Calculated properties

1. reaction Ru(chd)(CO)3* + O* → Ru(cyclo[CH2CHCHCHCHCH])(CO)3* + OH* on Ru(10-15), chd: 1,3-cyclohexadiene: optB88-vdW//rev-vdW-DF2 (remark: the same calculation in rev-vdW-DF2 missed its lab check; the barrier may be far too high, as the path may not begin at the reactant's lowest pose) activation energy relative to the separately adsorbed reactants 1.42 eV
2. MoO(OH)Br2* + H* -> MoOBr2* + H2O* on Mo (110): RPBE//rev-vdW-DF2 (remark: only an estimate, as no saddle converged; further bonds break past the saddle) activation energy relative to the separately adsorbed reactants 1.17 eV